DFT results

* SrMgCdAs₂O₈ in R3: DSH calculated band gap E_g 6.29 eV
* intermetallic Cu₄PtAl₅ in P4/mmm: DFT (LDA) N(E) within ~0.2 eV of E_F 0.255 states/eV per atom